CdHgSTe (P3m1, #156) by GGA-PBEsol => volume 30 Å³/atom
HfTiZrNbO$_{8}$ (P2, #3) by SevenNet-l3i5 (machine-learned potential) => volume 14 Å³/atom
Mg$_{2}$CdZnTe$_{2}$O$_{2}$ (Pm, #6) by SevenNet-0 (machine-learned potential) (remark: doubtful: it relaxed to a cell whose proportions differ from the given one's by over 8%) => volume 22 Å³/atom
ordered HgSe$_{0.5}$S$_{0.5}$ (P$\bar{4}$m2, #115) by revPBE => volume 30 Å³/atom
CuPt-ordered Ga2PAs (R3m) by PET-OMAD-S (machine-learned potential) => volume 21 Å³/atom
NaAsH$_{6}$ (R$\bar{3}$m, #166) by GGA-PBE => volume 10 Å³/atom
ordered Ge$_{0.75}$Si$_{0.25}$ (P6$_{3}$mc, #186) by SevenNet-0 (machine-learned potential) => volume 23 Å³/atom
indium monoselenide (Cm, #8) by PET-OMat-S+D3(BJ) (machine-learned potential) => volume 29 Å³/atom
ordered InP$_{0.8}$As$_{0.2}$ (I$\bar{4}$m2, #119) by GGA-PBE => volume 27 Å³/atom
AlPb$_{3}$ (Pm$\bar{3}$m, #221) by GGA-PBEsol => volume 28 Å³/atom
L12 Pd$_{3}$Pt by GGA-PBEsol => volume 15 Å³/atom
SiGe (P-6m2) by r²SCAN => volume 21 Å³/atom